- anion-substituted WZ GaN ([As] = 4.17% of anions), variable-cell relaxation to zero stress, Ga48N46As2 supercell: r2SCAN+rVV10 mean Z* of Ga normal to the c axis 2.64 e, average Born effective charge of Ga along the c axis 2.81 e, mean Z* of N normal to the c axis -2.70 e, average Born effective charge of N along the c axis -2.83 e, mean Z* of As normal to the c axis -1.42 e, average Born effective charge of As along the c axis -2.16 e